With time-dependent r²SCAN, we obtain for hexagonal barium vanadium sulfide an energy of the dominant peak in the electron energy-loss spectrum from time-dependent DFT of 23.7 eV.